First-principles data

When monoclinic PtPdB (space group Cm) is calculated with TM (remark: doubtful: it includes the strain energy of another functional's geometry), the energy relative to the Pmn21 order is -0.716 meV/atom. We ran SCAN+rVV10 on monoclinic Li3TaO4 (lithium orthotantalate) (space group Pm) (remark: doubtful: the cell isn't fully relaxed) and found that its energy relative to the Pmn21 order is 190.4 meV/atom. We ran GGA-PBEsol on Mg2TiSiN4 (space group Pm) and found that its energy relative to the Pmn21 order is 22.98 meV/atom. We ran PET-OMat-S+D3(BJ) (machine-learned potential) on Cu2ZnSnS4 (space group Pmc21) and found that its energy relative to the Pmn21 order is 35.14 meV/atom. We ran DFT-LDA on orthorhombic MgHF (space group Cmmm) (remark: doubtful: it includes the strain energy of another functional's geometry) and found that its energy relative to the Pmn21 order is 5.479 meV/atom. When SiCP2 (space group P2/m) is calculated with r²SCAN (remark: doubtful), the energy relative to the Pmn21 order is 29.66 meV/atom. When monoclinic SnSSe (space group Pm) is calculated with B1WC (remark: doubtful: it includes the strain energy of another functional's geometry), the energy relative to the Pmn21 order is 4.041 meV/atom. We ran PBEsol+D3(BJ) on monoclinic ordered CdS0.75Se0.25 (space group Pm) (remark: doubtful: it includes the strain energy of another functional's geometry) and found that its energy relative to the Pmn21 order is 2.407 meV/atom. When tetragonal SnPb3S4 (space group P4/mmm) (Pm-3m order) is calculated with PBE0 (remark: doubtful: it includes the strain energy of another functional's geometry), the energy relative to the Pmn21 order is 16.06 meV/atom. We ran GGA-PBEsol on orthorhombic AgInS2 (silver indium sulfide) (space group Ama2) and found that its energy relative to the Pmn21 order is -26.39 meV/atom.